Calculated properties

formula  case  functional  remark  shortest adsorbate–surface Cl–Mo distance [angstrom]  max. Cl-Mo bond length (adsorbate-substrate) [angstrom]  vertical offset Δz from the highest non-H atom of the pre-adsorption surface [angstrom]
Mo(110) (clean surface)  Cl atom (bonded to 3 Mo of the surface; one of 3 alike) of reacted MoOCl4 (split into ClMoO (on Mo) and 3 × Cl (on Mo)), θ = 0.89 nm⁻²  r²SCAN+rVV10  other products may be lower  2.51  2.60  2.0